First-principles data

At the DFT (r2SCAN) level, the (311̄) face of Co-Pt compound Co₅Pt₂ (C2/m) shows a workfunction of 5.01 eV.

At the DFT (r2SCAN) level, the (211) face of niobium iridium boride Nb₂Ir₆B (Fm3̄m) shows a workfunction of 5.00 eV.

According to DFT (r2SCAN), the (111) face of zirconium platinum germanide ZrPtGe₂ (P4/nmm) has a workfunction of 4.35 eV.

According to r²SCAN+rVV10, the (011̄2) face of dysprosium indium selenide Dy₃InSe₂ (P3̄m1) has a workfunction of 3.32 eV.

At the r²SCAN+rVV10 level, the (101̄4) face of scandium bismuth telluride Sc₂BiTe (R3̄m) shows a workfunction of 3.55 eV.

According to r²SCAN+rVV10, the (102) face of scandium indium sulfide Sc₃InS (Pnma) has a workfunction of 3.72 eV.

According to r²SCAN+D4, the (101̄7) face of thorium carbide Th₂C (R3̄m) has a workfunction of 2.81 eV.

At the DFT (r2SCAN) level, the (201) surface of Hf2TaSi2 (P4/mbm) shows a workfunction of 4.34 eV.

At the DFT-PBEsol level, the (211) face of titanium silicide Ti₂Si (I4/mcm) shows a workfunction of 4.25 eV.

According to DFT (r2SCAN), the (112) face of Nd-Zr-Ir compound NdZrIr (Pnma) has a workfunction of 3.38 eV.

At the DFT (r2SCAN) level, the (102) face of zirconium ruthenium oxide Zr₆RuO (P1̄) shows a workfunction of 3.56 eV.

At the DFT (r2SCAN) level, the (101) face of titanium rhodium germanide TiRhGe (Pnma) shows a workfunction of 4.20 eV.

According to DFT (r2SCAN), the (213̄0) face of Ti-W compound Ti₂W (P3̄m1) has a workfunction of 4.12 eV.

At the DFT (r2SCAN) level, the (0001) surface of Ti3Ga2C2 (R-3m) shows a workfunction of 4.47 eV.

At the DFT (r2SCAN) level, the (122) face of Cu-Au-Al compound Cu₅Au₄Al (P1̄) shows a workfunction of 4.94 eV.

According to DFT (r2SCAN), the antiperovskite Ca₃GeN(110) surface has a workfunction of 2.33 eV.

At the r²SCAN+D4 level, the (0001) face of platinum aluminum telluride Pt₂AlTe₆ (P3̄1m) shows a workfunction of 5.03 eV.

At the DFT (r2SCAN) level, the Magnéli phase V₅O₉(101̄) surface (P1̄) shows a workfunction of 4.90 eV.

At the DFT (r2SCAN) level, the (112) face of Er-Au compound Er₂Au (Pnma) shows a workfunction of 3.50 eV.

At the DFT (r2SCAN) level, the (101̄0) face of Pt-Pb compound PtPb (P6₃/mmc) shows a workfunction of 4.10 eV.

According to DFT (r2SCAN), the (111) face of Pd-Au compound PdAu (Pmma) has a workfunction of 5.31 eV.

At the r²SCAN+U+rVV10 level, the (100) face of barium vanadium oxide Ba₃VO₅ (I4/mcm) shows a workfunction of 2.11 eV.

According to DFT (r2SCAN), the (110) face of Mg-Ag-Ga compound Mg₂Ag₅Ga₃ (P4/mmm) has a workfunction of 4.27 eV.

According to DFT (r2SCAN), the (101̄) face of platinum silicide Pt₆Si₅ (P2₁/m) has a workfunction of 4.84 eV.

According to DFT (r2SCAN), the (1̄32) face of palladium boride Pd₁₃B₂ (P1̄) has a workfunction of 4.73 eV.

At the r²SCAN+rVV10 level, the (112̄4) face of Zr-Ti-Al compound ZrTiAl (P6₃/mmc) shows a workfunction of 3.94 eV.

According to r²SCAN+rVV10, the Sc₂SbS(110) surface (Pnma) has a workfunction of 3.03 eV.

According to DFT (r2SCAN), the (100) surface of Ni3SiB (C2/m) (no spin) has a workfunction of 4.93 eV.

At the DFT (r2SCAN) level, the (011) face of Sr-Mg-In compound Sr₃Mg₂In₉ (Immm) shows a workfunction of 3.93 eV.

At the DFT (r2SCAN) level, the (130) face of lanthanum indium nitride La₃InN (Cmcm) shows a workfunction of 2.68 eV.

According to DFT (r2SCAN), the (211) surface of Cu8Sn (I4/mmm) has a workfunction of 4.40 eV.

At the DFT (r2SCAN) level, the (0001) face of Ni-Al compound Ni₂Al (P3̄m1) (spin-paired calculation) shows a workfunction of 4.17 eV.